Cu2MgGeSe4 (I-4, tetragonal); GGA-PBEsol; formation energy -0.45 eV/atom
Ni12Ag3Sn (P4/mmm, tetragonal); MACE-MPA-0 (machine-learned potential); formation energy 0.14 eV/atom
Pd6Ni2AgSn3 (C2/m, monoclinic); r²SCAN; formation energy -0.33 eV/atom
Ge2Mg2SeTe3 (P3m1, trigonal); rev-vdW-DF2; formation energy -0.34 eV/atom
MoPt2Cd (P4/mmm, tetragonal); HSE06; formation energy -0.39 eV/atom
In3Ga2SbAs4 (Cm, monoclinic); SCAN+rVV10; formation energy -0.26 eV/atom
YTiF6 (Fm-3m); r²SCAN; formation energy -4.00 eV/atom
RhAgPtNiAl4 (Pmmm, orthorhombic); HSE06; formation energy -0.77 eV/atom
C4H3As3 (Pc); rVV10; formation energy 0.52 eV/atom
AuCu3 (Pmm2, orthorhombic); RPA@r²SCAN (remark: doubtful: it includes the strain energy of another functional's geometry); formation energy -0.02 eV/atom; vs experimental value: AuCu3 (phase not stated): formation enthalpy = -27.5 kJ/mol (298 K)
BaCa3Se4 (Imma); PET-OMAD-S (machine-learned potential); formation energy -1.98 eV/atom
SrNbF6 (Fm-3m, cubic); r²SCAN; formation energy -3.57 eV/atom
Rb2Hg3Ti2S8 (P-1, triclinic); PET-MAD-S 1.6 (machine-learned potential); formation energy -1.03 eV/atom
Cd2Pb2SSe2Te (Amm2, orthorhombic); r²SCAN; formation energy -0.52 eV/atom
GeSbSe (C2/m, monoclinic); rev-vdW-DF2; formation energy -0.06 eV/atom
Zn2MgSi2O7 (P-421m, tetragonal); HSE06 (remark: doubtful: it includes the strain energy of another functional's geometry); formation energy -2.29 eV/atom